formula	space group	system	method	energy of formation [eV per atom]
TiSi2O6	C222, #21	P2-type order, 33% pairs of dissimilar atoms	LDA	-3.2
AgHV2O6	R3	-	PBEsol	-1.7